trimolybdenum silicide (Mo₃Si) (space group Pm-3n), Na incorporated on the Mo sublattice (Na_Mo), rich limits from the elemental reference phases or the onset of spontaneous vacancy formation, neglecting secondary compound phases; PBEsol on r²SCAN geometries (remark: not checked against measurements); solution energy of Na under Mo-rich conditions, relative to bulk Na: 3.51 eV; solution energy of Na under Si-rich conditions, relative to bulk Na: 3.02 eV